Compound & Space group & Theory & Calculated band-gap energy [eV] \\
\hline
CaTi4O9 & P4/n & HSE06 & 4.58 \\